Simulation summary

| compound | symmetry | system | theory | result |
|---|---|---|---|---|
| TiRhAl2 | I4/mmm, #139 | pressurized to 4.5 GPa | r2SCAN+SOC | N(E) within ~0.2 eV of EF 0.718 states/eV per atom; largest atomic spin magnetic moment 0.978 Bohr magnetons; maximum absolute local orbital moment 0.003 Bohr magnetons |
| Ge5Sn | I-4m2, #119 | - | GGA-PBEsol | N(E) within ~0.2 eV of EF 0.048 states/eV per atom |
| Bi2Te5 | C2/m, #12 | - | vdW-DF2 | N(E) within ~0.2 eV of EF 0.189 states/eV per atom |
| YTiPtPd | F-43m, #216 | - | vdW-DF2 | N(E) within ~0.2 eV of EF 1.338 states/eV per atom; average band velocity magnitude at EF 2.608 10⁵ m/s |
| TaWTi2Si4 | Pmm2, #25 | - | HISS | N(E) within ~0.2 eV of EF 0.304 states/eV per atom |
| Sn3Sb2 | P-3m1 | - | GGA-PBEsol | N(E) within ~0.2 eV of EF 0.476 states/eV per atom; direction-averaged ωp 6.598 eV; ab-plane unscreened plasma frequency 7.093 eV; unscreened plasma frequency along c 5.474 eV; direction-averaged ρλ 11.63 10⁻¹⁶ Ω m²; basal-plane ρλ 10.40 10⁻¹⁶ Ω m² |
| Pb3Ge5 | Amm2, #38 | - | HSE | N(E) within ~0.2 eV of EF 0.120 states/eV per atom; polycrystalline shear modulus in the Voigt-Reuss-Hill approximation 26.31 GPa; Hill-averaged Young's modulus 66.44 GPa; νH 0.263; polycrystalline longitudinal sound velocity 3.430 km/s; polycrystalline shear wave velocity 1.946 km/s |
| Sc2NbAlC | P4/mmm, #123 | - | HSE12s | N(E) within ~0.2 eV of EF 0.470 states/eV per atom |